Relaxed structures from a DFT study of an Al vacancy near the interface of SiO2 on the polar faces of Al0.25Ga0.75N

They can include metastable forms and reference structures, such as a clean host or a free molecule. Learned potentials proposed many of the starting structures, and made any amorphous part.

A periodic cell (Al19Ga59H6N75O73Si33, net moment 1 μB), relaxed in r2SCAN:
265
Lattice="11.4786 0 0 -0.4415 11.4701 0 0.8757 -0.6175 24.9292" pbc="T T T"
N 2.293 8.825 0.433
N 8.493 7.162 0.482
N 4.622 11.048 0.568
N 9.404 4.14 0.669
N 6.239 4.879 0.733
N 3.292 5.701 0.706
N 0.156 6.43 0.689
N 5.42 7.919 0.67
N 7.227 1.894 0.849
N 1.03 3.38 0.839
N 10.753 9.551 0.83
N 7.786 10.313 0.829
N 1.875 0.402 0.855
N 10.375 1.121 0.917
N 4.13 2.684 0.937
Ga 8.031 5.389 1.236
Ga 10.294 7.7 1.22
Ga 4.09 9.287 1.2
Ga 6.791 0.075 1.327
Ga 3.741 0.835 1.294
Ga 11.152 4.686 1.331
Ga 1.916 7.017 1.25
Ga 7.218 8.504 1.291
Al 1.048 10.054 1.273
Ga 9.013 2.379 1.396
Ga 2.783 3.959 1.415
Al 5.017 6.16 1.359
Al 9.487 10.843 1.424
Al 0.593 1.643 1.453
Ga 5.907 3.153 1.484
N 8.038 5.436 3.221
N 1.969 7.005 3.233
N 10.28 7.715 3.198
N 7.161 8.477 3.24
N 4.103 9.221 3.199
N 1.098 9.978 3.188
N 6.774 0.086 3.275
N 3.722 0.849 3.268
N 0.627 1.636 3.317
N 8.975 2.397 3.341
N 2.805 3.986 3.347
N 11.169 4.683 3.277
N 5.004 6.208 3.26
N 9.45 10.789 3.296
N 5.907 3.193 3.396
Al 5.419 7.984 3.834
Ga 1.952 0.318 3.876
Ga 10.325 1.116 3.924
Ga 4.12 2.644 3.937
Ga 1.03 3.428 3.94
Ga 9.392 4.201 3.918
Al 6.323 4.963 3.894
Al 3.253 5.74 3.883
Ga 0.165 6.476 3.866
Ga 8.521 7.209 3.863
Al 2.378 8.753 3.865
Ga 10.783 9.495 3.859
Ga 7.662 10.277 3.886
Ga 4.574 11.019 3.897
Ga 7.209 1.865 3.957
N 5.411 8.023 5.749
N 1.942 0.331 5.824
N 6.336 4.962 5.786
N 3.217 5.753 5.782
N 0.186 6.448 5.846
N 8.531 7.23 5.813
N 2.396 8.729 5.779
N 10.773 9.508 5.81
N 7.623 10.32 5.839
N 4.606 11.016 5.85
N 10.318 1.109 5.86
N 7.193 1.837 5.897
N 4.115 2.648 5.881
N 0.993 3.44 5.873
N 9.442 4.211 5.869
Ga 2.78 3.958 6.447
Al 11.184 4.695 6.448
Ga 5.005 6.243 6.425
Al 1.929 6.988 6.414
Ga 10.3 7.737 6.449
Ga 7.173 8.506 6.405
Al 4.133 9.263 6.449
Ga 9.426 10.777 6.44
Al 6.76 0.083 6.471
Ga 3.708 0.831 6.484
Ga 0.618 1.616 6.464
Ga 8.981 2.394 6.452
Ga 5.899 3.186 6.479
Ga 8.077 5.461 6.505
Ga 1.065 10.017 6.461
N 11.185 4.671 8.337
N 1.932 6.97 8.328
N 7.405 8.544 8.316
N 4.093 9.329 8.283
N 6.755 0.109 8.377
N 3.671 0.903 8.442
N 0.645 1.578 8.411
N 8.977 2.385 8.377
N 5.872 3.218 8.445
N 2.798 3.917 8.389
N 5.009 5.962 8.356
N 10.281 7.761 8.406
N 1.05 10.083 8.432
N 9.435 10.778 8.384
N 8.042 5.436 8.473
Al 4.113 2.681 8.939
Ga 0.132 6.465 8.942
Ga 2.438 8.77 8.93
Al 1.955 0.362 9.024
Ga 10.312 1.107 8.972
Ga 7.21 1.895 9.025
Ga 1.027 3.388 9.03
Ga 9.427 4.16 9.019
Ga 3.241 5.69 9.04
Ga 7.647 10.315 9.012
Ga 4.554 10.992 9.021
Ga 8.533 7.206 9.129
Ga 10.769 9.536 9.06
Al 6.361 4.917 9.168
N 4.082 2.737 10.785
N 10.292 1.121 10.883
N 9.431 4.111 10.936
N 0.162 6.496 10.872
N 2.378 8.705 10.893
N 7.668 10.276 10.932
N 1.969 0.392 10.983
N 7.253 1.911 10.981
N 0.99 3.318 10.98
N 3.216 5.737 11.03
N 4.521 11.018 11.037
N 6.311 4.939 11.126
N 8.521 7.243 11.066
N 10.801 9.576 11.07
Al 1.885 6.972 11.201
Ga 6.772 0.111 11.539
Ga 3.779 0.996 11.453
Ga 11.199 4.68 11.528
Ga 1.143 10.056 11.535
Ga 9.417 10.837 11.538
Al 0.544 1.551 11.557
Al 9.017 2.375 11.562
Ga 5.817 3.072 11.599
Ga 2.741 3.894 11.661
Ga 8.163 5.405 11.689
Ga 10.337 7.741 11.749
N 5.321 8.1 11.789
Ga 7.26 8.551 11.776
Al 3.883 9.403 11.806
Ga 4.95 6.153 11.914
O 5.1 2.01 13.05
O 11.727 1.009 13.19
H 2.785 3.822 13.183
O 2.651 9.788 13.177
O 6.948 -0.093 13.305
O 9.313 2.168 13.257
O 11.389 5.142 13.27
H 10.541 7.85 13.262
O 8.698 5.265 13.402
O 7.65 8.931 13.525
O 4.951 5.897 13.729
O 9.106 11.081 13.747
Si 10.308 1.123 13.966
Si 7.54 10.435 14.079
Si 10.092 5.246 14.209
O 3.299 7.699 14.615
Si 5.221 2.303 14.657
Si 3.019 9.282 14.725
O 6.418 3.418 14.795
O 4.423 10.03 14.939
Si 4.11 6.344 15.032
O 3.752 2.774 15.149
O 10.104 6.565 15.191
O 10.17 4.019 15.254
O 2.931 5.265 15.35
O 10.621 1.475 15.511
O 5.596 1.03 15.569
O 6.945 10.517 15.593
O 1.161 3.222 15.727
Si 2.687 3.75 15.872
O 7.76 5.604 15.915
O 1.914 9.537 15.871
Si 5.387 10.936 15.873
Si 11.07 2.96 16.044
Si 7.136 4.087 16.092
Si 8.958 6.679 16.309
O 5.024 6.602 16.385
O 8.644 8.275 16.548
O 10.929 9.663 16.664
O 8.145 3.022 16.774
O 5.927 4.284 17.16
Si 0.97 9.393 17.197
O 2.997 3.738 17.439
Si 9.482 9.402 17.376
O 4.896 10.589 17.364
O 10.629 3.064 17.611
Si 5.586 5.772 17.701
O 8.625 10.755 17.659
O 9.473 6.183 17.765
O 1.066 7.929 17.93
Si 9.074 2.973 18.113
O 1.433 10.535 18.27
O 6.92 6.288 18.517
Si 3.132 4.599 18.78
O 4.39 5.626 18.766
Si 5.373 -0.443 18.92
O 8.886 1.594 18.914
Si 8.432 5.789 18.947
O 9.893 8.918 18.872
Si 8.477 0.043 18.991
O 1.826 5.536 18.97
O 4.484 0.905 19.125
O 8.584 4.176 19.1
O 6.901 -0.058 19.191
Si 1.384 7.058 19.288
Si 1.684 -0.368 19.793
O 4.445 9.735 19.792
O 3.381 3.442 19.865
O 2.099 1.181 19.989
O 2.609 7.811 20.023
Si 3.582 1.859 20.1
Si 9.961 9.844 20.213
O 11.187 10.886 20.214
O 8.904 6.515 20.306
O 11.582 6.872 20.283
O 8.655 10.774 20.297
Si 3.273 9.108 20.726
O 2.147 10.265 20.836
Si 10.198 7.123 21.072
O 10.072 8.716 21.344
O 4.347 1.885 21.517
O 5.799 -0.271 22.068
O 3.653 8.658 22.246
Si 5.26 1.139 22.593
O 10.118 6.445 22.573
O 6.161 8.617 23.133
O 5.352 4.161 23.222
O 1.558 7.298 23.224
O 11.487 4.255 23.264
O 2.756 4.688 23.326
O 6.458 1.915 23.368
O 10.203 1.897 23.364
O 8.785 4.086 23.366
O 7.406 6.236 23.386
O 1.557 0.869 23.478
O 4.687 6.588 23.521
Si 2.696 8.369 23.545
Ga 6.023 10.352 23.509
O 8.208 -0.579 23.552
O 8.738 8.315 23.56
O 10.345 10.338 23.604
O 4.141 0.622 23.729
Ga 7.024 3.701 23.716
Ga 1.19 5.557 23.664
Si 8.96 6.729 23.675
O 1.993 9.849 23.664
Si 10.214 3.442 23.78
Si 4.207 5.057 23.832
Si 6.155 7.22 23.821
Ga 11.291 0.581 23.866
Si 2.719 -0.071 24.024
Si 8.872 9.845 23.987
H 1.933 2.749 24.742
H 11.575 9.027 24.738
H 8.068 1.252 24.752
H 5.097 2.113 24.853

A periodic cell (Al19Ga59H6N75O73Si33, charge +3), relaxed in r2SCAN:
265
Lattice="11.4786 0 0 -0.4415 11.4701 0 0.8757 -0.6175 24.9292" pbc="T T T"
N 2.297 8.819 0.435
N 8.496 7.152 0.491
N 4.622 11.051 0.571
N 9.408 4.135 0.683
N 6.24 4.872 0.741
N 3.289 5.697 0.711
N 0.159 6.425 0.687
N 5.423 7.916 0.689
N 1.034 3.382 0.84
N 10.758 9.545 0.833
N 1.883 0.405 0.865
N 10.381 1.127 0.925
N 7.228 1.897 0.868
N 4.136 2.682 0.949
N 7.787 10.311 0.865
Ga 8.03 5.377 1.211
Ga 1.916 7.016 1.224
Ga 10.303 7.696 1.186
Ga 4.084 9.294 1.158
Al 1.055 10.057 1.244
Ga 6.785 0.079 1.303
Ga 3.744 0.835 1.276
Ga 11.156 4.684 1.313
Al 5.015 6.146 1.335
Ga 7.228 8.499 1.262
Al 0.599 1.646 1.44
Ga 9.019 2.375 1.389
Ga 2.784 3.956 1.401
Al 9.504 10.85 1.399
Ga 5.909 3.155 1.486
N 8.039 5.431 3.232
N 1.969 7.007 3.239
N 10.294 7.721 3.192
N 4.094 9.232 3.194
N 1.102 9.984 3.187
N 6.766 0.099 3.292
N 3.732 0.849 3.284
N 0.637 1.642 3.318
N 11.171 4.681 3.281
N 5 6.202 3.258
N 7.174 8.485 3.283
N 9.473 10.801 3.296
N 8.976 2.396 3.355
N 5.909 3.203 3.418
N 2.808 3.982 3.352
Al 5.395 7.983 3.73
Al 3.243 5.735 3.85
Ga 0.168 6.471 3.839
Ga 8.561 7.184 3.8
Al 2.371 8.756 3.836
Ga 10.799 9.499 3.836
Ga 7.687 10.328 3.805
Ga 1.956 0.324 3.856
Ga 10.341 1.132 3.91
Ga 4.121 2.644 3.93
Ga 1.034 3.43 3.93
Ga 9.4 4.197 3.906
Al 6.323 4.969 3.88
Ga 4.571 11.017 3.883
Ga 7.21 1.88 3.955
N 5.41 8.027 5.683
N 1.954 0.337 5.824
N 6.324 4.998 5.82
N 3.215 5.757 5.781
N 0.174 6.453 5.838
N 8.553 7.239 5.826
N 2.406 8.731 5.792
N 10.792 9.514 5.812
N 10.332 1.122 5.865
N 7.186 1.847 5.916
N 4.123 2.645 5.894
N 0.999 3.45 5.879
N 9.433 4.223 5.879
N 7.646 10.342 5.857
N 4.607 10.976 5.909
Ga 7.206 8.528 5.961
Ga 4.979 6.263 6.314
Al 4.135 9.22 6.344
Ga 8.986 2.399 6.444
Ga 2.783 3.952 6.44
Al 11.184 4.7 6.442
Al 1.906 6.983 6.385
Ga 10.33 7.755 6.447
Ga 9.473 10.794 6.425
Al 6.764 0.096 6.469
Ga 3.711 0.832 6.48
Ga 0.639 1.626 6.462
Ga 5.894 3.201 6.482
Ga 8.085 5.472 6.502
Ga 1.076 10.037 6.452
N 11.185 4.677 8.339
N 1.894 6.956 8.288
N 6.779 0.12 8.381
N 3.745 0.843 8.447
N 0.708 1.583 8.418
N 8.983 2.387 8.377
N 2.848 3.955 8.385
N 10.293 7.803 8.419
N 4.321 8.888 8.359
N 1.135 10.08 8.434
N 9.504 10.783 8.376
N 5.867 3.351 8.452
N 8.031 5.511 8.474
N 5.006 6.608 8.496
N 5.247 7.927 8.73
Ga 10.38 1.153 8.997
Al 4.141 2.695 8.956
Ga 1.057 3.406 9.048
Ga 9.443 4.146 9.032
Ga 0.15 6.452 8.973
Ga 2.359 8.685 8.975
Al 2.013 0.365 9.084
Ga 7.199 2.011 9.052
Ga 3.192 5.73 9.06
Ga 10.83 9.56 9.146
Ga 7.795 10.651 9.136
Ga 4.631 11.009 9.107
Al 6.339 5.07 9.211
Ga 8.782 7.054 9.278
N 4.094 2.742 10.782
N 10.307 1.119 10.892
N 9.431 4.127 10.933
N 0.17 6.518 10.892
N 2.4 8.692 10.883
N 7.707 10.29 10.941
N 2.019 0.406 11.021
N 7.251 1.938 10.988
N 0.997 3.33 10.981
N 3.22 5.744 11.012
N 4.542 11.009 11.045
N 6.306 4.982 11.127
N 8.545 7.269 11.108
N 10.859 9.6 11.128
Al 1.894 6.969 11.301
Ga 6.782 0.135 11.575
Ga 3.825 1.028 11.567
Al 0.571 1.557 11.581
Al 9.033 2.383 11.579
Ga 5.807 3.114 11.618
Ga 11.204 4.685 11.556
N 5.322 8.103 11.63
Ga 2.76 3.907 11.668
Ga 8.149 5.399 11.731
Ga 1.225 10.078 11.664
Ga 9.467 10.843 11.675
Ga 10.369 7.777 11.834
Ga 7.161 8.542 11.775
Al 3.96 9.333 11.797
Ga 4.971 6.257 11.947
O 5.057 1.948 13.023
O 2.607 9.785 13.14
O 11.734 0.983 13.193
H 2.788 3.822 13.185
O 6.989 -0.083 13.313
O 9.337 2.164 13.259
O 11.408 5.176 13.276
H 10.58 7.871 13.342
O 8.726 5.249 13.403
O 7.72 8.943 13.471
O 4.908 5.822 13.715
O 9.128 11.078 13.727
Si 10.327 1.13 13.995
Si 7.549 10.409 14.093
Si 10.113 5.241 14.236
O 3.264 7.666 14.51
Si 5.193 2.272 14.657
O 6.404 3.375 14.741
Si 2.99 9.247 14.706
O 4.4 10.001 14.874
Si 4.07 6.317 15.009
O 3.727 2.763 15.115
O 10.185 3.989 15.235
O 10.103 6.558 15.199
O 2.887 5.247 15.334
O 5.569 0.986 15.536
O 10.62 1.456 15.533
O 6.91 10.466 15.581
O 1.15 3.191 15.735
Si 2.67 3.733 15.877
O 7.744 5.596 15.861
O 1.905 9.495 15.86
Si 5.346 10.89 15.857
Si 7.109 4.083 16.048
Si 11.065 2.947 16.075
Si 8.932 6.668 16.304
O 4.972 6.616 16.355
O 8.628 8.266 16.526
O 10.924 9.631 16.644
O 8.119 3.028 16.741
O 5.878 4.294 17.081
Si 0.958 9.362 17.197
O 4.821 10.551 17.332
O 2.999 3.716 17.433
Si 9.477 9.384 17.362
O 10.59 3.067 17.621
O 8.629 10.745 17.625
Si 5.547 5.772 17.666
O 9.436 6.159 17.755
O 1.06 7.898 17.921
Si 9.025 2.967 18.101
O 1.416 10.507 18.267
O 6.887 6.279 18.474
O 4.366 5.614 18.743
Si 3.115 4.58 18.778
O 8.831 1.581 18.88
Si 8.388 5.774 18.934
O 9.881 8.901 18.86
Si 4.9 10.996 18.893
Si 8.454 0.023 18.952
O 1.802 5.505 18.973
O 6.879 -0.116 19.121
O 4.475 0.883 19.124
O 8.522 4.162 19.089
Si 1.364 7.03 19.283
Si 1.665 -0.391 19.79
O 4.422 9.71 19.778
O 3.372 3.423 19.861
O 2.086 1.157 19.988
O 2.585 7.778 20.034
Si 3.566 1.839 20.091
Si 9.933 9.833 20.198
O 11.17 10.862 20.221
O 8.867 6.496 20.297
O 11.554 6.868 20.274
O 8.63 10.769 20.268
Si 3.25 9.085 20.708
O 2.126 10.241 20.839
Si 10.164 7.117 21.045
O 10.011 8.706 21.34
O 4.322 1.875 21.521
O 5.811 -0.26 22.047
O 3.646 8.655 22.241
Si 5.255 1.141 22.579
O 10.106 6.439 22.56
O 5.352 4.157 23.23
O 1.541 7.3 23.242
O 6.156 8.62 23.16
O 11.491 4.239 23.281
O 2.75 4.681 23.335
O 6.451 1.908 23.382
O 10.176 1.884 23.392
O 8.787 4.102 23.399
O 7.397 6.226 23.396
O 1.561 0.876 23.5
O 4.683 6.587 23.539
Si 2.689 8.367 23.526
Ga 6.028 10.362 23.476
O 8.211 -0.576 23.598
Ga 1.185 5.554 23.635
O 8.726 8.3 23.609
O 4.157 0.603 23.74
Ga 7.024 3.687 23.693
Si 8.958 6.709 23.662
O 1.987 9.843 23.697
O 10.353 10.323 23.655
Ga 11.293 0.578 23.85
Si 10.213 3.434 23.783
Si 4.203 5.052 23.824
Si 6.153 7.214 23.82
Si 2.726 -0.071 24.021
Si 8.873 9.834 24.002
H 1.937 2.752 24.742
H 11.581 9.025 24.74
H 8.067 1.263 24.769
H 5.117 2.108 24.863

A periodic cell (Al19Ga59H6N75O73Si33, charge +4, net moment 1 μB), relaxed in r2SCAN:
265
Lattice="11.4786 0 0 -0.4415 11.4701 0 0.8757 -0.6175 24.9292" pbc="T T T"
N 2.295 8.827 0.422
N 8.499 7.157 0.486
N 4.623 11.061 0.549
N 9.417 4.137 0.674
N 3.292 5.708 0.726
N 0.155 6.431 0.676
N 5.424 7.918 0.697
N 1.88 0.411 0.849
N 7.237 1.901 0.843
N 1.031 3.384 0.827
N 6.242 4.883 0.76
N 10.757 9.546 0.823
N 10.382 1.13 0.912
N 4.134 2.688 0.924
N 7.79 10.315 0.852
Ga 4.078 9.309 1.136
Ga 3.74 0.841 1.248
Ga 8.044 5.38 1.188
Ga 1.908 7.032 1.203
Ga 10.303 7.702 1.178
Ga 7.235 8.507 1.244
Al 1.051 10.066 1.229
Ga 6.787 0.084 1.276
Ga 11.161 4.691 1.303
Al 5.017 6.155 1.34
Al 0.599 1.649 1.427
Ga 9.024 2.378 1.374
Ga 2.78 3.952 1.375
Al 9.506 10.854 1.383
Ga 5.909 3.143 1.455
N 8.064 5.434 3.214
N 1.956 7.026 3.218
N 10.294 7.727 3.191
N 4.083 9.256 3.163
N 1.097 9.993 3.173
N 6.771 0.104 3.263
N 3.723 0.862 3.257
N 0.635 1.645 3.309
N 8.981 2.401 3.345
N 2.803 3.975 3.329
N 11.181 4.69 3.277
N 5.003 6.214 3.32
N 7.181 8.493 3.275
N 9.475 10.805 3.283
N 5.91 3.185 3.389
Al 5.394 8.047 3.694
Ga 1.957 0.327 3.843
Al 6.368 4.93 3.814
Al 3.189 5.731 3.792
Ga 0.167 6.482 3.834
Ga 8.563 7.189 3.788
Al 2.369 8.773 3.827
Ga 10.801 9.507 3.826
Ga 7.69 10.341 3.784
Ga 10.343 1.132 3.895
Ga 7.218 1.872 3.935
Ga 4.12 2.645 3.906
Ga 1.032 3.427 3.917
Ga 9.416 4.196 3.895
Ga 4.568 11.042 3.861
N 3.188 5.752 5.745
N 5.394 8.076 5.676
N 1.953 0.339 5.817
N 6.358 4.967 5.776
N 0.188 6.462 5.848
N 8.545 7.237 5.83
N 2.401 8.744 5.768
N 10.786 9.517 5.806
N 7.642 10.35 5.841
N 4.611 11.027 5.847
N 10.332 1.12 5.856
N 7.197 1.852 5.903
N 4.125 2.662 5.878
N 1.004 3.45 5.873
N 9.448 4.225 5.878
Ga 4.989 6.244 5.858
Ga 7.202 8.54 5.934
Al 6.755 0.101 6.447
Ga 0.637 1.622 6.443
Ga 8.993 2.398 6.429
Ga 2.786 3.949 6.421
Al 11.199 4.706 6.433
Al 1.926 7.014 6.379
Ga 10.33 7.759 6.432
Al 4.111 9.296 6.408
Ga 9.465 10.793 6.409
Ga 3.711 0.843 6.468
Ga 5.896 3.185 6.459
Ga 8.097 5.466 6.487
Ga 1.074 10.036 6.453
N 11.216 4.686 8.34
N 1.963 6.983 8.303
N 4.119 9.291 8.281
N 6.763 0.114 8.372
N 3.708 0.897 8.441
N 0.685 1.58 8.407
N 8.99 2.377 8.371
N 5.881 3.282 8.449
N 2.847 3.937 8.382
N 10.296 7.787 8.415
N 1.079 10.084 8.443
N 9.476 10.766 8.368
N 8.05 5.462 8.481
N 5.187 6.575 8.806
N 5.578 7.644 8.779
Ga 10.369 1.128 8.98
Ga 7.215 1.934 9.036
Al 4.136 2.675 8.965
Ga 1.041 3.374 9.043
Ga 9.491 4.116 9.025
Ga 0.177 6.474 8.96
Ga 2.432 8.776 8.978
Al 1.993 0.363 9.058
Ga 3.033 5.644 9.139
Ga 10.816 9.559 9.132
Ga 7.768 10.634 9.114
Ga 4.559 10.991 9.056
Al 6.505 4.811 9.304
Ga 8.806 7.014 9.273
N 4.101 2.744 10.799
N 10.303 1.107 10.88
N 9.443 4.113 10.934
N 0.183 6.514 10.884
N 2.405 8.698 10.924
N 7.697 10.268 10.93
N 2.006 0.401 11.008
N 7.261 1.914 10.984
N 1.002 3.319 10.987
N 4.534 11.01 11.048
N 3.216 5.742 11.053
N 8.544 7.242 11.104
N 10.84 9.588 11.125
N 6.329 4.929 11.179
Al 1.887 6.993 11.341
Ga 3.809 1.011 11.546
Ga 6.766 0.116 11.568
Al 0.562 1.541 11.576
Al 9.039 2.363 11.578
Ga 11.216 4.681 11.563
Ga 5.816 3.046 11.669
Ga 2.751 3.866 11.702
Ga 1.194 10.083 11.653
Ga 9.467 10.844 11.671
Ga 8.186 5.38 11.763
Ga 10.388 7.768 11.831
N 5.333 8.094 11.809
Ga 7.258 8.553 11.795
Al 3.895 9.412 11.868
Ga 4.958 6.151 11.986
O 5.069 1.942 13.052
O 11.725 0.946 13.18
H 2.81 3.839 13.218
O 2.598 9.829 13.178
O 6.979 -0.118 13.305
O 9.341 2.147 13.257
O 11.442 5.199 13.273
H 10.548 7.853 13.345
O 8.766 5.263 13.423
O 7.693 8.916 13.514
O 9.118 11.061 13.73
O 4.952 5.87 13.761
Si 10.33 1.114 14.001
Si 7.545 10.406 14.113
Si 10.157 5.251 14.255
O 3.276 7.692 14.502
Si 5.212 2.285 14.683
O 6.421 3.394 14.744
Si 2.995 9.273 14.739
O 4.416 10.013 14.88
Si 4.07 6.35 15.047
O 3.747 2.783 15.129
O 10.221 3.98 15.222
O 10.142 6.562 15.219
O 2.898 5.261 15.324
O 10.64 1.45 15.531
O 5.594 0.999 15.555
O 6.916 10.475 15.598
O 1.174 3.189 15.742
Si 2.687 3.748 15.892
O 7.769 5.617 15.858
O 1.921 9.509 15.891
Si 5.353 10.903 15.88
Si 11.087 2.941 16.081
Si 7.128 4.108 16.054
Si 8.958 6.682 16.316
O 4.967 6.651 16.385
O 8.652 8.28 16.524
O 10.937 9.65 16.648
O 8.135 3.05 16.742
O 5.888 4.326 17.074
Si 0.961 9.377 17.223
O 4.814 10.559 17.343
O 3.02 3.751 17.441
Si 9.492 9.4 17.37
O 10.604 3.07 17.62
O 8.639 10.757 17.627
Si 5.56 5.793 17.687
O 9.455 6.172 17.765
O 1.064 7.909 17.931
Si 9.038 2.978 18.106
O 1.418 10.521 18.289
O 6.906 6.297 18.477
Si 3.129 4.601 18.797
O 4.386 5.629 18.768
Si 5.346 -0.462 18.906
O 8.84 1.592 18.88
Si 8.404 5.786 18.944
O 9.9 8.919 18.866
Si 8.462 0.034 18.955
O 1.816 5.524 18.984
O 6.886 -0.103 19.113
O 4.48 0.895 19.135
O 8.538 4.174 19.092
Si 1.371 7.046 19.296
Si 1.67 -0.371 19.811
O 4.435 9.718 19.785
O 3.381 3.437 19.869
O 2.087 1.179 19.994
O 2.587 7.801 20.045
Si 3.569 1.853 20.1
Si 9.942 9.846 20.21
O 11.179 10.875 20.249
O 8.874 6.508 20.306
O 11.561 6.875 20.283
O 8.637 10.78 20.271
Si 3.26 9.105 20.717
O 2.147 10.271 20.854
Si 10.172 7.127 21.053
O 10.017 8.715 21.348
O 4.323 1.892 21.529
O 5.822 -0.248 22.029
O 3.656 8.671 22.249
Si 5.261 1.146 22.573
O 10.116 6.443 22.565
O 5.352 4.158 23.244
O 1.546 7.3 23.227
O 6.161 8.62 23.165
O 11.496 4.236 23.266
O 6.456 1.914 23.379
O 10.17 1.886 23.383
O 8.79 4.112 23.412
O 2.752 4.681 23.354
O 7.399 6.224 23.398
O 1.562 0.884 23.484
O 4.685 6.59 23.542
Si 2.685 8.374 23.519
Ga 6.03 10.366 23.456
O 8.214 -0.575 23.584
Ga 1.182 5.557 23.62
O 8.724 8.3 23.604
O 10.357 10.324 23.647
O 4.162 0.591 23.728
Ga 7.028 3.693 23.685
Si 8.96 6.71 23.658
O 1.971 9.844 23.69
Ga 11.294 0.581 23.831
Si 10.22 3.435 23.773
Si 4.205 5.058 23.831
Si 6.156 7.213 23.819
Si 2.722 -0.069 24.004
Si 8.875 9.836 23.987
H 8.084 1.266 24.744
H 1.926 2.753 24.728
H 11.579 9.024 24.73
H 5.114 2.118 24.838
